Computed values

[r2SCAN molecular dynamics] fluorinated monoclinic HfO2(-111), with 18.3 F per nm², one impact of a neutral 35 eV Ar atom, incident along the normal, aimed at a point 0.1 Å from the highest Hf atom, on a line that passes 0.54 Å from F 1.8 Å above the top and 0.10 Å from Hf at the top, slab at 0 K, depths below the host's highest atom, negative above it (remark: one trajectory, not a mean): potential energy change at 1 fs = 0.00 eV, potential energy change at 6 fs = 0.14 eV, potential energy change at 11 fs = 1.94 eV, potential energy change at 16.5 fs = 10.17 eV, potential energy change at 19.1 fs = 12.17 eV, potential energy change at 24.9 fs = 6.37 eV
[r2SCAN molecular dynamics] clean Pt(111) surface, one impact of a neutral 6.8 eV Xe atom, 30° off normal, 0 K slab, initial line of flight 1.18 and 1.58 Å from two Pt atoms of the top layer, depth z positive into the slab from the outermost host atom (remark: one trajectory, not a mean): potential energy change at 369.2 fs = 1.16 eV
[r2SCAN molecular dynamics] H-passivated Si(100)-2×1 (one H on every dimer atom) after H-to-Br exchange at an areal density of 0.8 nm⁻², recoil ejection of Br from the surface, single trajectory, topmost Br bonded to 1 surface Si atom and given 4.922 eV of kinetic energy along the outward normal, 1.18 nm² supercell, T = 0 K: potential energy change at 16.19 fs = 0.74 eV, potential energy change at 33.79 fs = 1.68 eV, potential energy change at 53.59 fs = 2.59 eV, potential energy change at 77.79 fs = 3.37 eV, potential energy change at 110.79 fs = 3.76 eV
[r2SCAN molecular dynamics] clean W(110) surface, one impact of a neutral 25 eV Ar atom, target at 0 K, bombarded at normal incidence, line of incidence 0.87 Å from W in the surface plane and 0.84 Å from W 2.1 Å beneath it, depth zero at the highest host atom, negative on the vacuum side (remark: one trajectory, not a mean): potential energy change at 36.6 fs = 8.79 eV, potential energy change at 45.7 fs = 7.05 eV, potential energy change at 62.5 fs = 5.86 eV, potential energy change at 77.8 fs = 5.26 eV, potential energy change at 85.4 fs = 5.19 eV, potential energy change at 100.5 fs = 6.43 eV